First-principles data

C1 N2 Na2 (C2/m, #12) was studied in DD-r2SCANH, where its excess of the least direct gap over the band gap by DD-r2SCANH equals 0.22 eV. Within DD-r2SCANH, C3 N6 Pr2 (C2/m, #12) (remark: 4f levels left out) is found to have an excess of the least direct gap over the band gap by DD-r2SCANH of 0.12 eV. Within DD-r2SCANH with spin-orbit coupling, K1 O12 Sb3 Zn4 (R3, #146) is found to have an excess of the least direct gap over the band gap by DD-r2SCANH of 0.18 eV. Within DD-r2SCANH, Tm5Y11O24 (P1) (remark: 4f levels left out) is found to have an excess of the least direct gap over the band gap by DD-r2SCANH of 0.03 eV. O7 Sc2 Zr2 (C2/m, #12) was studied in DD-r2SCANH with spin-orbit coupling, where its excess of the least direct gap over the band gap by DD-r2SCANH equals 0.02 eV. Within DD-r2SCANH with spin-orbit coupling, In1 La3 O6 (Cmc21, #36) is found to have an excess of the least direct gap over the band gap by DD-r2SCANH of 0.16 eV. Within DD-r2SCANH, K2Ti4O9 (C2/m) is found to have an excess of the least direct gap over the band gap by DD-r2SCANH of 0.08 eV. Within DD-r2SCANH, Cu3 Dy3 Sb4 (I-43d, #220) (remark: 4f levels left out) is found to have an excess of the least direct gap over the band gap by DD-r2SCANH of 0.05 eV. In3 O7 V1 (Cmcm, #63) was studied in DD-r2SCANH with spin-orbit coupling, where its excess of the least direct gap over the band gap by DD-r2SCANH equals 0.13 eV. In2 Mg3 S6 (R3, #146) was studied in DD-r2SCANH with spin-orbit coupling, where its excess of the least direct gap over the band gap by DD-r2SCANH equals 0.00 eV. monoclinic In2Ge2O7 was studied in DD-r2SCANH with spin-orbit coupling, where its excess of the least direct gap over the band gap by DD-r2SCANH equals 0.03 eV. Within DD-r2SCANH with spin-orbit coupling, Ba1 N2 Si1 (Cmce, #64) is found to have an excess of the least direct gap over the band gap by DD-r2SCANH of 0.17 eV. Within DD-r2SCANH with spin-orbit coupling, Y2BeO4 (Pnma) is found to have an excess of the least direct gap over the band gap by DD-r2SCANH of 0.00 eV. Within DD-r2SCANH with spin-orbit coupling, O12 Sc6 W1 (R-3, #148) is found to have an excess of the least direct gap over the band gap by DD-r2SCANH of 0.06 eV. anatase TiO2 (I41/amd, #141) was studied in DD-r2SCANH, where its excess of the least direct gap over the band gap by DD-r2SCANH equals 0.35 eV. Cu2 In2 S1 Se3 (C2, #5) was studied in DD-r2SCANH with spin-orbit coupling, where its excess of the least direct gap over the band gap by DD-r2SCANH equals 0.00 eV. As4 Ba3 Si2 (C2/c, #15) was studied in DD-r2SCANH with spin-orbit coupling, where its excess of the least direct gap over the band gap by DD-r2SCANH equals 0.10 eV. Ba1 N6 (P21/m, #11) was studied in DD-r2SCANH with spin-orbit coupling, where its excess of the least direct gap over the band gap by DD-r2SCANH equals 0.00 eV. Within DD-r2SCANH with spin-orbit coupling, AlNbO4 (P2/c) is found to have an excess of the least direct gap over the band gap by DD-r2SCANH of 0.13 eV. Within DD-r2SCANH with spin-orbit coupling, Ca1 Ga2 Te4 (Cccm, #66) is found to have an excess of the least direct gap over the band gap by DD-r2SCANH of 0.27 eV. Bi2 Ge3 O9 (P63/m, #176) was studied in DD-r2SCANH with spin-orbit coupling, where its excess of the least direct gap over the band gap by DD-r2SCANH equals 0.00 eV. Ba1 N2 Ti1 (P4/nmm, #129) was studied in DD-r2SCANH with spin-orbit coupling, where its excess of the least direct gap over the band gap by DD-r2SCANH equals 0.19 eV. Within DD-r2SCANH with spin-orbit coupling, As1 Mg2 P3 Sn2 (C2, #5) is found to have an excess of the least direct gap over the band gap by DD-r2SCANH of 0.00 eV. Within DD-r2SCANH with spin-orbit coupling, Ga1 In3 P4 (P-43m, #215) is found to have an excess of the least direct gap over the band gap by DD-r2SCANH of 0.00 eV.